Simulation summary

[DFT (PBE)] cubic ordered PbTe₀.₇₅Se₀.₂₅ in Pm3̄m, #221 (remark: doubtful: the cell and its end members may not have kept one structure): formation energy referenced to the Fm3̄m phases of PbTe and PbSe = 21.86 meV/atom
[WC] tetragonal ordered PbTe₀.₅Se₀.₅ in P4/mmm, #123 (remark: doubtful: it includes the strain energy of another functional's geometry): formation energy referenced to the Fm3̄m phases of PbTe and PbSe = 36.10 meV/atom